Computed values

According to PBEsol, Ag₄Pb₂SiGeS₈ (space group C2) has a formation energy from the elements of -0.25 eV per atom.
At the PBE level, Cd2ZnSTe2 (space group Cm) shows a formation energy from the elements of -0.51 eV per atom.